Simulation summary

SnSe₂, 2D slab, in-plane εxx = εyy = +3% / DFT-HSE06 / E_vac − E_VBM 6.8 eV